Simulation summary

r2SCAN meta-GGA predicts that Ca$_{2}$C$_{4}$N$_{4}$Se$_{3}$S (P1, No. 1) has a mean atomic volume of 18.6 Å3/atom.

HSE12 predicts that Hg$_{3}$ZnTe$_{4}$ (Amm2, No. 38) (under 1 GPa pressure) has a calculated band gap E$_{g}$ of 0.70 eV.

PET-OMat-S+D3(BJ) (machine-learned potential) predicts that GaSc$_{4}$N$_{5}$ (Imm2, No. 44) has a lowest zone-centre optic mode frequency (negative when imaginary) of 104.2 cm^-1.

MACE-MPA-0 (machine-learned potential) predicts that FeNiSi$_{2}$ (P4/mmm, No. 123) has a heat of formation of -0.38 eV atom⁻¹.